Formula & Symmetry & Case & Method & Remark & Result \\
\hline
amorphous In-Ga-Zn oxide (In:Ga:Zn = 1:2:1) & - & O atom (bonded to 3 Ga; 3.98 Å from the defect) at an O vacancy holding two H (charge +2; as one H on metal and a hydroxyl; the missing O was bonded to 1 Ga and 3 Zn; nearest metals Zn at 1.8 Å, Zn at 1.9 Å, Zn at 2.1 Å, Ga at 2.4 Å and In at 3.4 Å) & DFT-r2SCAN & such values missed their lab check; a learned potential made the glass & quadrupole coupling C_Q of ¹⁷O 5.74 MHz; field-gradient asymmetry η 0.33 \\
gaseous ZrC17H34O6, the monomer of Zr2(C8H13O3)2(OiPr)6 (C8H13O3 has SMILES CC([O-])=CC(=O)OC(C)(C)C) & - & from the crystal with space group P-1, 2 formula units per primitive cell & rev-vdW-DF2 & - & dipole moment 1.71 D \\
amorphous In-Ga oxide (In:Ga = 3:1) & - & In atom (bonded to 6 O; 3.12 Å from the defect) at interstitial H (charge +1; as a hydroxyl; nearest metals In at 2.8 Å, Ga at 2.9 Å, In at 2.9 Å, In at 3.1 Å and In at 3.1 Å) & LAK on r2SCAN geometries & such values missed their lab check, which had only other elements; a learned potential made the glass; includes a lasting rearrangement of the glass & quadrupole coupling C_Q of ¹¹⁵In 251 MHz \\
H interstitial close to the Si(001)/Si$_4$O$_5$N$_2$ interface & - & 0.9 Å into the Si from interface 1, bonded to 1 N at charge +1, bonded to 1 Si at charge -1 & TASK & one site in one model; one charge is only metastable; a lower state of another sort isn't counted; its depth differs with its charge; the same calculation in HSE06 missed its lab check & transition level above valence band of Si (+1/0) 1.22 eV \\
substitutional Hf on an In site near the amorphous Al$_2$O$_3$/amorphous In$_3$GaZn$_2$O$_8$ interface & - & 2.4 Å into the amorphous In3GaZn2O8 from interface 1 & TASK & one site in one model; shallow levels aren't counted & stable charge across the gap of amorphous In3GaZn2O8 1 e \\
the gas-phase reaction Ga(vinyl)Cl2 → GaCl2 + vinyl & - & - & PBE0-D3(BJ) & - & Ga-C distance to the leaving ligand in the reactant 1.915 Å; total Wiberg-Mayer bond order to the leaving ligand 0.89; relaxed force constant of the bond that breaks 272 N/m; Bader charge on the leaving ligand in the reactant -0.32 e; electronic dissociation energy to unrelaxed fragments 364 kJ/mol \\
amorphous InGaZnO4 & - & O atom (bonded to 1 In, 1 Ga and 2 Zn; 3.91 Å from the defect) at interstitial H (charge -1; as a hydroxyl; nearest metals Ga at 2.2 Å, Zn at 2.3 Å, Ga at 2.7 Å, Ga at 2.7 Å and In at 3.0 Å) & DFT-r2SCAN & not checked against measurements; a learned potential made the glass; metals trap two of the electrons, and in HSE06 such forms are almost never as stable as charge +1; without the cell's charged background, about 0.2 eV higher per unit of positive charge; with the core hole its sign may differ & initial-state O 1s binding-energy shift (relative to its element's mean in the defect-free film) 0.51 eV; initial-state O 1s binding-energy shift (relative to the same atom without the defect) -0.20 eV \\
thermal ALD of CuAl2 on Al-terminated θ-CuAl2(001) from Cu(P(CH3)3)(acac), then Al(CH3)2Cl, then H2 & - & doses: 10 Pa for 2 s then 100 Pa for 10 s then 100 Pa for 10 s, with 5 s purges, acac: acetylacetonate & a mean-field microkinetic model on r2SCAN+rVV10//rev-vdW-DF2 (worse than guessing on published processes) & this model missed its lab check; the precursor already loosens a ligand as it lands; the model has no sink for the precursor's carbon, so any that stays limits growth; saturation is unsure, as dense layers rebuild the surface; the cycles deposit an excess of the co-reactant's metal, off the film's composition, with solid Al2O3 favoured; the co-reactant alone keeps depositing its own metal & net Al growth per cycle (400 °C) 86 atoms/nm²; net Cu growth per cycle (400 °C) 0.40 atoms/nm² \\
InSb & - & F$_{\mathrm{i}}$ center & DFT-HSE06 & a lower state may be missing; a charge may not be stable; a further charge may be stable; this method missed its lab check & highest stable charge 1 e; lowest stable charge -1 e \\
amorphous Al2O3 with 7.2 OH per nm² & - & reaction O-H* + MoO2Cl2 → O-MoO2Cl* + HCl at a full inhibitor layer of pivalic acid (bound by tBuCOOH + OH* → C5H9O2* + H2O; 3.6 per nm²), less one molecule per cell,, 1.11 nm² cell, gas at 10 Pa & transition-state theory on optB88-vdW//r2SCAN+rVV10 & not checked against measurements; from a constrained structure, not a true saddle; one patch of a glass that a learned potential made; the slab has a lower form; the true top may be higher; with estimated vibrations & Arrhenius activation energy of the reaction from the adsorbed state (400 °C) 1.00 eV; log10 of the rate constant of the reaction from the adsorbed state in s⁻¹ (400 °C) 5.7; log10 of the reaction probability per collision (400 °C) -3.9 \\
gas-phase dissociative ionization e⁻ + TaCl5(NCMe) → TaCl5 + MeCN⁺ + 2 e⁻ & - & NCMe: acetonitrile & ωB97M-V//ωB97X-D3(BJ) & not checked against measurements & thermochemical threshold energy at 0 K 12.73 eV \\
Si_2O≡Si dangling bond near the interface in Si(001)/SiO$_2$/HfO$_2$ & - & 0.5 Å into the Si from interface 4, the lower (001) face of Si against SiO2, Fermi level at the VBM of Si, against H2 molecules & DFT-r2SCAN & one site in one model; not checked against measurements & formation energy from the H-passivated site (charge +1) 1.35 eV; formation energy from the H-passivated site (charge 0) 1.32 eV; formation energy from the H-passivated site (charge -1) 2.16 eV \\
isolated system of one neutral aluminum atom and one neutral indium atom & - & lowest electronic state found, head-on collision, by centre-of-mass energy & scalar-relativistic ωB97M-V & not checked against measurements & distance of closest approach (at 1000 eV) 0.532 Å; distance of closest approach (at 3000 eV) 0.360 Å \\
reaction Mo(CH2CHCH2)Cp(CO)2* → MoCp(CO)2* + CH2CHCH2* on Mo(110) & - & - & harmonic transition-state theory on r2SCAN+rVV10//rev-vdW-DF2 & the same calculation in rev-vdW-DF2 missed its lab check on barriers; it probably has a faster way to split; only an estimate, as no saddle converged & log10 of the forward rate constant in s⁻¹ (200 °C) 11.2; log10 of the forward rate constant in s⁻¹ (300 °C) 11.5; log10 of the forward rate constant in s⁻¹ (400 °C) 11.7; log10 of the backward rate constant in s⁻¹ (300 °C, per site at unit coverages) -2.0; log10 of the reaction probability per collision from the gas (300 °C) 0.0 \\
gaseous Hf(NMe2)3(OMe) & - & - & PBE0-D3(BJ) & - & dipole moment 0.44 D; HOMO energy -5.86 eV; calculated HOMO-LUMO gap 5.56 eV; zero-point energy 747.3 kJ/mol; standard entropy at 298 K 610 J/(mol K); harmonic wavenumber of the strongest infrared band 2964 cm-1 \\
2H-MoS2 & P63/mmc & Co on Mo's site & DD-RSH-CAM & this method missed its lab check on levels & zero phonon line (hole capture at charge -2) 0.90 eV; relaxation energy (hole capture at charge -2) 0.03 eV; emission peak if radiative (hole capture at charge -2) 0.87 eV; emission width at 300 K (hole capture at charge -2) 0.10 eV \\